First-principles data

- C₈H₂₆Al₂N₄ in P-1: HSE06+D3 atomic volume 8.3 Å³/atom
- Mg₂SnCdTe₄ in I-4: PBE0 strong optical absorption onset E_onset at 10 μm⁻¹ 2.671 eV, spectral reflectance at 589 nm 24.88 %, refractive index at a wavelength of 589 nm 2.990, k at 589 nm 0.000, refractive index at a wavelength of 193 nm 1.873, k at 193 nm 2.273
- CuLiN in Pmn2₁: PBEsol+DMFT largest long-lived d-shell local moment in the paramagnetic state 0.013 μ_B, highest instantaneous on-site magnetic moment of the d electrons 0.503 μ_B, m*/m_band 1.015
- Al₃NiPd₂Zr₃ in P-62m, -1% uniaxial strain parallel to [11-20]: SevenNet-0 (machine-learned potential) total energy per atom referenced to zero strain 0.116 meV per atom, longitudinal stress in uniaxial tension (+) or compression (−) -0.220 GPa
- phosphoric acid in Cm, under an applied pressure of 2 GPa: mTASK electron band mass 0.55 m₀
- Nb₃TeSe₅ in Cm: rVV10 computed bandgap 0.00 eV
- In₂Ni₃AgZr₂ in P-4m2: WC electronic DOS in a window of about ±0.2 eV centered on the Fermi energy 0.667 states/eV per atom
- BaGeBr₆ in Fm-3m: PBEsol (remark: doubtful) hole effective mass (harmonic mean over directions) 1.938 m₀